When Br on O's site in monoclinic HfO2 (P21/c) (on the O site with 3 Hf neighbours at a mean 2.08 Å, net spin 0 μB at charge +3 and 1 μB at charge +2) is calculated with r2SCAN meta-GGA (remark: it has rearranged away from the named sites; one charge is never the lowest (negative U); the host also self-traps holes; such barriers missed their lab check, and real ones can be far lower), the classical thermal barrier for hole capture from the 1D configuration-coordinate model, starting charge state +2 is 0.35 eV.
We ran HSE06 hybrid DFT on Mg on Si's site in 4H-SiC (P63mc) (on the quasi-cubic site of Si, net spin 1 μB at charge -1 and 0 μB at charge -2) (remark: such barriers missed their lab check, and real ones can be far lower) and found that its classical barrier for electron capture at charge state -1 (configuration-coordinate diagram) is 1.32 eV, its non-radiative electron-capture barrier by Marcus theory, starting from charge state -1 is 1.78 eV and its Marcus barrier height for hole trapping at the defect with charge -2 is 0.41 eV.
When a vacancy of N next to a vacancy of Si in beta-Si3N4 (P63/m) (on the N site with 3 Si neighbours at a mean 1.74 Å, net spin 0 μB at charge -1 and 1 μB at charge -2, in a metastable form at charge -2) is calculated with HISS (remark: a lower electronic state was found; one charge is never the lowest (negative U); one vibration describes it poorly; such barriers missed their lab check, and real ones can be far lower), the classical barrier for electron capture at charge state -1 (configuration-coordinate diagram) is 0.01 eV, the non-radiative electron-capture barrier by Marcus theory, starting from charge state -1 is 0.01 eV, the classical thermal barrier for hole capture from the 1D configuration-coordinate model, starting charge state -2 is 0.01 eV and the Marcus barrier height for hole trapping at the defect with charge -2 is 0.00 eV.
We ran DD-r2SCAN on V_Si-In_Si in diamond cubic Si (spin magnetic moments of 2 and 1 μB in charge states -1 and -2, respectively) (remark: it has rearranged away from the named sites; the spin is unsure; such barriers missed their lab check, and real ones can be far lower) and found that its classical barrier for electron capture at charge state -1 (configuration-coordinate diagram) is 0.00 eV and its non-radiative electron-capture barrier by Marcus theory, starting from charge state -1 is 0.00 eV.
We ran DD-r2SCAN on a W_i center in hexagonal GaN (total spin moment of 1 μB in the +3 charge state and 2 μB in the +2 charge state, with a metastable structure in the +3 charge state) (remark: the carrier changes its orbital on the way; such barriers missed their lab check, and real ones can be far lower) and found that its classical barrier for electron capture at charge state +3 (configuration-coordinate diagram) is 0.78 eV, its non-radiative electron-capture barrier by Marcus theory, starting from charge state +3 is 0.89 eV and its Marcus barrier height for hole trapping at the defect with charge +2 is 0.26 eV.